Within r²SCAN+rVV10, a surface Ir atom (bonded to H and 9 Ir; 1.2 Å below the adsorbate-free surface's top heavy atom) beside intact adsorbed AlH3(NMe3) on p(2×2)-O/Ir(111) (0.25 ML, fcc hollow) (surface coverage 0.98 nm⁻²) (remark: at best metastable, as a reacted form is lower) is found to have a r(Ir-H) of 2.02 angstrom, a min. Ir-Ir bond distance of 2.70 angstrom and a longest Ir-Ir bond distance of 2.72 angstrom.